When MgMnSe2 (P-4m2) (at T = 300 K) is calculated with r2SCAN+rVV10, the phonon frequency below which 50% of the heat is carried for a grain size of 100 nm is 56 cm⁻¹ and the phonon frequency below which 90% of the heat is carried for a grain size of 100 nm is 112 cm⁻¹. When BaHfSi3O9 (P-6c2) is calculated with DFT-r2SCAN (remark: signs depend on the cell's orientation), the SHG tensor component d22 is 0.43 pm/V. When holes in CdZnS2 (I-42d) is calculated with r2SCAN+SOC, the Seebeck coefficient (1e+18 cm⁻³ doping, 900 K) is 745 μV/K, the Seebeck coefficient (1e+19 cm⁻³ doping, 900 K) is 547 μV/K, the Seebeck coefficient (1e+20 cm⁻³ doping, 900 K) is 350 μV/K and the Seebeck coefficient (1e+21 cm⁻³ doping, 900 K) is 166 μV/K. We ran HSE06+SOC on elemental selenium (C2221) and found that its intrinsic thermopower at 900 K is -155 μV/K. When YAgTeSe (P21) (at T = 300 K) is calculated with r2SCAN+rVV10, the phonon frequency at which cumulative κ_lat reaches 50% of the total is 26 cm⁻¹ and the phonon frequency at which cumulative κ_lat reaches 90% of the total is 120 cm⁻¹. We ran DFT-r2SCAN on melilite-type Er2Be2GeO7 and found that its c_V(298 K) is 0.377 J/(g K). When BeIn2Se4 (I-42m) (at T = 600 K) is calculated with r2SCAN+rVV10, the cubic-to-harmonic force ratio in percent at classical thermal displacements is 26, the percent 4-phonon contribution to τ⁻¹ of heat-carrying phonons is 17 and the tunnelling contribution as a percentage of thermal conductivity is 3. We ran DFT-r2SCAN on NbSbO4 (Pna21) and found that its elastic tensor component C11 is 166 GPa, its elastic tensor component C12 is 35.3 GPa, its elastic tensor component C13 is 28.9 GPa, its elastic tensor component C22 is 98.4 GPa, its elastic tensor component C23 is 50.0 GPa and its elastic tensor component C33 is 164 GPa. We ran r2SCAN+SOC on electrons in the conduction band of silver orthoarsenate (C2/c) (remark: The undoped crystal's own electrons and holes change the coefficient by 10 μV/K or more up to 10¹⁹ per cm³ at 600 K and up to 10¹⁹ at 900 K, and the second set's often at heavier doping and lower temperature too. Those values hang on the gap, and on giving electrons and holes the same relaxation time. r2SCAN usually makes a gap too narrow. HSE06 gives these bands a gap of 1.28 eV) and found that its Seebeck coefficient (1e+18 cm⁻³ doping, 300 K) is -419 μV/K, its Seebeck coefficient (1e+19 cm⁻³ doping, 300 K) is -227 μV/K and its Seebeck coefficient (1e+20 cm⁻³ doping, 300 K) is -74 μV/K. When rock salt tin monotelluride is calculated with r2SCAN+SOC (remark: The undoped crystal's own electrons and holes change the coefficient by 10 μV/K or more up to 10¹⁸ per cm³ at 300 K, up to 10¹⁹ at 600 K and up to 10²⁰ at 900 K, and the second set's often at heavier doping and lower temperature too. Those values hang on the gap, and on giving electrons and holes the same relaxation time. r2SCAN usually makes a gap too narrow. HSE06 gives these bands a gap of 0.06 eV), the intrinsic thermopower at 300 K is 137 μV/K, the intrinsic thermopower at 600 K is 75 μV/K and the intrinsic thermopower at 900 K is 57 μV/K. When CaFeOSe (Pnma) is calculated with DFT-HSE06, the clamped-ion dielectric permittivity ε(∞) is 4.91, the refractive index is 2.22, the double refraction is 0.136, the reflectance in the transparent region below the gap is 0.143 and the high-frequency polarizability α_∞ is 10.1 Å³ per formula unit. We ran DFT-r2SCAN on Sb2O5 (Cmmm) (remark: has imaginary modes) and found that its most negative phonon frequency is -138 cm⁻¹.